Simulation summary

HfSnS₂Se₂ in C2/m, No. 12, P substituting for S (next to 3 Sn), 1-in-8 replacement
functional: r2SCAN+D3(BJ)
remark: doubtful
net spin moment of the cell: 1 μB
largest spin moment on one atom: 0.317 μB

ilmenite LiNbO₃, Co substituting for Li, 12.5% Co-doped
functional: r2SCAN meta-GGA
net spin moment of the cell: 2 μB
largest spin moment on one atom: 2.060 μB

H2HgNCl in Pmma, neutral H interstitial, 40-atom cell
functional: rVV10
net spin moment of the cell: 1 μB
largest spin moment on one atom: 0.175 μB

soluble anhydrite (CaSO₄) in P6₄22, No. 181, Y substituting for Ca, 1-in-6 replacement
functional: DFT-LDA
remark: doubtful: the moment doesn't fit the electron count, so bands are partly filled on this k-mesh
net spin moment of the cell: 0.891 μB
largest spin moment on one atom: 0.772 μB

double perovskite Ba₂YSbO₆ in Fm3̄m, No. 225, Hf substituting for Y, 1-in-4 replacement
functional: HSE06 hybrid DFT
remark: doubtful
net spin moment of the cell: 0.250 μB
largest spin moment on one atom: 0.032 μB

c-Zr₃N₄, Fe substituting for Zr, 1-in-12 replacement
functional: r2SCAN meta-GGA
remark: doubtful: the moment doesn't fit the electron count, so bands are partly filled on this k-mesh
net spin moment of the cell: 4.146 μB
largest spin moment on one atom: 3.314 μB

Ca₄IrO₆ in R3̄c, No. 167, Hf substituting for Ca (6-fold site), 1-in-16 replacement
functional: DFT-LDA
net spin moment of the cell: 1.999 μB
largest spin moment on one atom: 0.465 μB

ordered GaSe₀.₆₂₅S₀.₃₇₅ in P3m1, No. 156, Sn substituting for Ga (site 2 of 8), 1-in-24 replacement
functional: HSE06+D3(BJ)
remark: doubtful
net spin moment of the cell: 1 μB

ordered Mg₀.₄Cd₀.₄Zn₀.₂S in Cm, No. 8, Ag substituting for Zn, 1-in-5 replacement
functional: DFT (PBEsol)
net spin moment of the cell: 0.963 μB
largest spin moment on one atom: 0.195 μB

1T-VSe₂ in P3̄m1, No. 164, Ta substituting for vanadium, 1-in-9 replacement
functional: sX-LDA
net spin moment of the cell: 11.9 μB
largest spin moment on one atom: 2.120 μB

ordered Cd₀.₄Zn₀.₆Te in Cm, No. 8, neutral H interstitial, 30-atom host supercell
functional: PBEsol+D3(BJ)
net spin moment of the cell: 1 μB

Ag₂CdSiS₃Te in Cm, No. 8, Br substituting for Te, 1-in-4 replacement
functional: r2SCAN+rVV10
remark: doubtful
net spin moment of the cell: 0.167 μB
largest spin moment on one atom: 0.031 μB

SrMg2WN4 in Pmn21, neutral N vacancy (3-fold site), 32-atom cell
functional: MS0
net spin moment of the cell: 1 μB
largest spin moment on one atom: 0.312 μB

TiN₃Cl₃ in P1̄, No. 2, O substituting for Cl (site 3 of 3), 16.7% O-doped
functional: rVV10
net spin moment of the cell: 1 μB
largest spin moment on one atom: 0.213 μB

ordered ZrS₀.₄Se₁.₆ in C2/m, No. 12, neutral Se vacancy (site 4 of 4), 30-atom host supercell
functional: optB88-vdW
remark: doubtful: the moment doesn't fit the electron count, so bands are partly filled on this k-mesh
net spin moment of the cell: 0.971 μB
largest spin moment on one atom: 0.243 μB

SrTa4O11 in P6322, Mg substituting for Ta (site 2 of 2), 1 in 8
functional: r2SCAN meta-GGA
net spin moment of the cell: 3 μB
largest spin moment on one atom: 0.811 μB

TiSn₄S₁₀ in P3̄m1, No. 164, Al substituting for Sn (site 2 of 2), 1-in-16 replacement
functional: r2SCAN+rVV10
net spin moment of the cell: 1 μB
largest spin moment on one atom: 0.092 μB

CaI₂ in R3̄m, No. 166, Se substituting for I, 1-in-24 replacement
functional: rVV10
net spin moment of the cell: 1 μB

CsMnTe2 in P-1, Mg substituting for Mn, 1 in 8
functional: r2SCAN meta-GGA
remark: doubtful: the moment doesn't fit the electron count, so bands are partly filled on this k-mesh
net spin moment of the cell: 3.167 μB
largest spin moment on one atom: 4.067 μB

ordered Sc₀.₅Al₀.₅N in R3m, No. 160, C substituting for N (next to 4 Sc), 1-in-16 replacement
functional: OFR2
net spin moment of the cell: 0.999 μB
largest spin moment on one atom: 0.352 μB

rhombohedral KNbO3 in R3m, Pb substituting for Nb, 1 in 7
functional: DFT (PBEsol)
net spin moment of the cell: 0.990 μB
largest spin moment on one atom: 0.072 μB

quadruple perovskite CeMn₄Cu₃O₁₂, Fe substituting for Cu, 1-in-6 replacement
functional: HSE06 hybrid DFT
remark: doubtful
net spin moment of the cell: 23.49 μB
largest spin moment on one atom: 3.334 μB

Sr₄IrO₆ in R3̄c, No. 167, P substituting for O, 1-in-24 replacement
functional: r2SCAN+D3(BJ)-ATM
net spin moment of the cell: 3 μB
largest spin moment on one atom: 0.512 μB

CaGeO₃ wollastonite in P1̄, No. 2, Mn substituting for Ge (site 2 of 3), 1-in-6 replacement
functional: r2SCAN meta-GGA
net spin moment of the cell: 3 μB
largest spin moment on one atom: 2.392 μB

GaAl₆BN₈ in F4̄3m, No. 216, neutral Al vacancy, 32-atom host supercell
functional: mBEEF
net spin moment of the cell: 3.001 μB
largest spin moment on one atom: 0.554 μB

trirutile MgBi₂O₆, Na substituting for Bi, 1-in-8 replacement
functional: DFT (PBEsol)
net spin moment of the cell: 3.983 μB
largest spin moment on one atom: 0.669 μB

La2Ti2SiO9 in C2/m, Cd substituting for Ti (site 1 of 2), 1 in 4
functional: DFT (PBEsol)
remark: doubtful: the moment doesn't fit the electron count, so bands are partly filled on this k-mesh
net spin moment of the cell: 1.528 μB
largest spin moment on one atom: 0.202 μB

Ga8P3As5 in Cm, neutral P vacancy (site 1 of 3), 32-atom cell
functional: PBEsol+D3(BJ)
remark: doubtful
net spin moment of the cell: 0.000 μB
largest spin moment on one atom: 0.000 μB

MgZn2SSe2 in Imm2, As substituting for Se (next to 4 Zn), 1 in 10
functional: DFT (PBEsol)
net spin moment of the cell: 0.926 μB
largest spin moment on one atom: 0.200 μB

MnPbTeO₆ in P312, No. 149, neutral O vacancy, 27-atom host supercell
functional: DFT (PBEsol)
remark: not the ground state
net spin moment of the cell: 9 μB
largest spin moment on one atom: 2.445 μB

Ga₂SiS in I4̄2d, No. 122, Zn substituting for Ga, 1-in-20 replacement
functional: vdW-DF2
remark: doubtful: the moment doesn't fit the electron count, so bands are partly filled on this k-mesh
net spin moment of the cell: 0.775 μB
largest spin moment on one atom: 0.071 μB

Sr₆Sn₂O in P2₁/c, No. 14, neutral Sr vacancy (site 2 of 3), 36-atom host supercell
functional: HSEsol
remark: doubtful
net spin moment of the cell: 2 μB